Simulation summary

Q: What does PET-OMat-S (machine-learned potential) give for Al₅Ga₄Zn (P2/m, monoclinic)?
A: The frequency of the lowest Γ-point optical mode (negative values denote imaginary frequencies) is 11.66 1/cm.

Task: estimate the MACE-MPA-0 (machine-learned potential) result for AgInSn2 (P4/mmm).
Answer: frequency of the lowest Γ-point optical mode (negative values denote imaginary frequencies) 11.60 1/cm

Task: estimate the rVV10 result for CdSn7O8 (Pmm2).
Answer: frequency of the lowest Γ-point optical mode (negative values denote imaginary frequencies) 31.49 1/cm

Task: estimate the PBEsol result for PRbZn (P6₃/mmc, hexagonal).
Answer: frequency of the lowest Γ-point optical mode (negative values denote imaginary frequencies) 55.14 1/cm

Task: estimate the PET-MAD-S 1.6+D3(BJ) (machine-learned potential) result for AsI₅Pb₄ (C2/m, monoclinic).
Answer: frequency of the lowest Γ-point optical mode (negative values denote imaginary frequencies) 24.73 1/cm

Q: What does PET-OMAD-S+D3(BJ) (machine-learned potential) give for InSbSe (Pm)?
A: The frequency of the lowest Γ-point optical mode (negative values denote imaginary frequencies) is 32.54 1/cm.

Q: What does PET-OMAD-S (machine-learned potential) give for La2PtSn2 (C2/m)?
A: The frequency of the lowest Γ-point optical mode (negative values denote imaginary frequencies) is 45.36 1/cm.

Q: What does PBEsol give for CFeLaN (P4/nmm, tetragonal)?
A: The frequency of the lowest Γ-point optical mode (negative values denote imaginary frequencies) is 113.5 1/cm.

Q: What does PET-MAD-S 1.6 (machine-learned potential) give for TiRh6Al5 (Cmmm)?
A: The frequency of the lowest Γ-point optical mode (negative values denote imaginary frequencies) is 125.3 1/cm.

Q: What does EAM (force field) give for FePt2Ni (I-4m2)?
A: The frequency of the lowest Γ-point optical mode (negative values denote imaginary frequencies) is 125.7 1/cm.

Task: estimate the PBEsol result for BaPtAuBi2 (P21/m).
Answer: frequency of the lowest Γ-point optical mode (negative values denote imaginary frequencies) 27.54 1/cm

Q: What does SevenNet-l3i5 (machine-learned potential) give for CoPt (I4₁/amd, tetragonal)?
A: The frequency of the lowest Γ-point optical mode (negative values denote imaginary frequencies) is 107.9 1/cm.

Q: What does PET-MAD-S 1.6 (machine-learned potential) give for C₄NbTa₂V (R3̄m, rhombohedral)?
A: The frequency of the lowest Γ-point optical mode (negative values denote imaginary frequencies) is 83.01 1/cm.

Task: estimate the SevenNet-0 (machine-learned potential) result for Sc3Ru2Co (Cmmm).
Answer: frequency of the lowest Γ-point optical mode (negative values denote imaginary frequencies) 56.52 1/cm

Task: estimate the BEEF-vdW result for AsBaHMg (P4/nmm, tetragonal).
Answer: frequency of the lowest Γ-point optical mode (negative values denote imaginary frequencies) 64.61 1/cm

Task: estimate the PET-OMat-S (machine-learned potential) result for CoCu₆Ni (R3m, rhombohedral).
Answer: frequency of the lowest Γ-point optical mode (negative values denote imaginary frequencies) 43.68 1/cm

Task: estimate the PBEsol result for Y2Ni2Cu3 (C2/m).
Answer: frequency of the lowest Γ-point optical mode (negative values denote imaginary frequencies) 81.09 1/cm

Task: estimate the PET-OMat-S (machine-learned potential) result for HfTa2NbN4 (P3m1).
Answer: frequency of the lowest Γ-point optical mode (negative values denote imaginary frequencies) 87.83 1/cm

Task: estimate the PET-OMat-S (machine-learned potential) result for CHfNbS (P6̄m2, hexagonal).
Answer: frequency of the lowest Γ-point optical mode (negative values denote imaginary frequencies) 78.59 1/cm

Q: What does PET-OMAD-S (machine-learned potential) give for MoNb₃W₂ (P4mm, tetragonal)?
A: The frequency of the lowest Γ-point optical mode (negative values denote imaginary frequencies) is 80.40 1/cm.

Task: estimate the SevenNet-0 (machine-learned potential) result for Al₄NiPt₂ (R3̄m, rhombohedral).
Answer: frequency of the lowest Γ-point optical mode (negative values denote imaginary frequencies) 48.59 1/cm

Q: What does PBEsol give for C₂SSeTi₄ (P6̄m2, hexagonal)?
A: The frequency of the lowest Γ-point optical mode (negative values denote imaginary frequencies) is 147.8 1/cm.

Task: estimate the SevenNet-l3i5 (machine-learned potential) result for F₅K₄Rb (C2/m, monoclinic).
Answer: frequency of the lowest Γ-point optical mode (negative values denote imaginary frequencies) 67.80 1/cm

Q: What does PET-OMat-S (machine-learned potential) give for Co8Ga (I4/mmm)?
A: The frequency of the lowest Γ-point optical mode (negative values denote imaginary frequencies) is 142.1 1/cm.

Task: estimate the PET-OMAD-S (machine-learned potential) result for AgBa₂In₂ (C2/m, monoclinic).
Answer: frequency of the lowest Γ-point optical mode (negative values denote imaginary frequencies) 40.08 1/cm

Task: estimate the EAM (force field) result for MoTa₆W (I4/mmm, tetragonal).
Answer: frequency of the lowest Γ-point optical mode (negative values denote imaginary frequencies) 94.57 1/cm

Q: What does PET-OMat-S+D3(BJ) (machine-learned potential) give for Hf₂InPt₂Sb (I4̄2d, tetragonal)?
A: The frequency of the lowest Γ-point optical mode (negative values denote imaginary frequencies) is 95.05 1/cm.

Task: estimate the PBEsol result for AlBa₂PSi (P2₁/m, monoclinic).
Answer: frequency of the lowest Γ-point optical mode (negative values denote imaginary frequencies) 49.90 1/cm

Task: estimate the PBEsol result for Ag₂In₂S₅Zn (Cm, monoclinic).
Answer: frequency of the lowest Γ-point optical mode (negative values denote imaginary frequencies) 29.53 1/cm

Q: What does PET-MAD-S 1.6 (machine-learned potential) give for Ag₂Ba₂Sn (C2/c, monoclinic)?
A: The frequency of the lowest Γ-point optical mode (negative values denote imaginary frequencies) is 50.87 1/cm.

Q: What does PBEsol give for BiF₆Fr₂ (P3̄m1, trigonal)?
A: The frequency of the lowest Γ-point optical mode (negative values denote imaginary frequencies) is 38.82 1/cm.

Task: estimate the MACE-MPA-0 (machine-learned potential) result for Sc2Co3Al (P63/mmc).
Answer: frequency of the lowest Γ-point optical mode (negative values denote imaginary frequencies) 57.21 1/cm